gaseous AlCl3⁻, doublet, anion of: aluminium trichloride
functional: ωB97X-D3(BJ)
net atomic charge of aluminum in the Hirshfeld scheme: 0.10 e
Hirshfeld partial charge on each chlorine atom: -0.36 e
unpaired spin population on aluminum from Hirshfeld analysis: 0.76
Hirshfeld ρs per Cl atom: 0.08

gaseous AlCl2(NHMe)⁻, doublet, anion of: dichloro(methylamido)aluminium
functional: ωB97X-D3(BJ)
net atomic charge of aluminum in the Hirshfeld scheme: 0.11 e
Hirshfeld partial charge on each chlorine atom: -0.37 e
Hirshfeld charge on the methylamido ligand: -0.36 e
unpaired spin population on aluminum from Hirshfeld analysis: 0.74
Hirshfeld ρs per Cl atom: 0.08
Hirshfeld spin population on the methylamido ligand: 0.10

gaseous AlMe2(NH3)⁻, singlet, anion of: amminedimethylaluminium
functional: ωB97X-D3(BJ)
net atomic charge of aluminum in the Hirshfeld scheme: -0.31 e
stockholder (Hirshfeld) charge on each methyl ligand: -0.41 e
sum of Hirshfeld atomic charges over the NH3 ligand: 0.12 e

gaseous AlCl3(NCMe), name: (acetonitrile)trichloroaluminium
functional: ωB97X-D3(BJ)
net atomic charge of aluminum in the Hirshfeld scheme: 0.41 e
Hirshfeld partial charge on each chlorine atom: -0.25 e
Hirshfeld charge on the acetonitrile ligand: 0.33 e

gaseous AlH2(nPr), name: dihydrido(propyl)aluminium
functional: ωB97X-D3(BJ)
net atomic charge of aluminum in the Hirshfeld scheme: 0.49 e
Hirshfeld charge on each terminal H atom bonded to the central Al: -0.17 e
Hirshfeld charge on the propyl ligand: -0.15 e

gaseous Al(tBu)2⁺, singlet, cation of: bis(tert-butyl)aluminium
functional: ωB97X-D3(BJ)
net atomic charge of aluminum in the Hirshfeld scheme: 0.81 e
Hirshfeld charge on each tert-butyl ligand: 0.09 e

gaseous Al(iBu), name: isobutylaluminium
functional: ωB97X-D3(BJ)
net atomic charge of aluminum in the Hirshfeld scheme: 0.19 e
Hirshfeld charge on the isobutyl ligand: -0.19 e

gaseous Al(vinyl)2⁻, singlet, anion of: divinylaluminium
functional: ωB97X-D3(BJ)
net atomic charge of aluminum in the Hirshfeld scheme: -0.14 e
Hirshfeld charge on each vinyl ligand: -0.43 e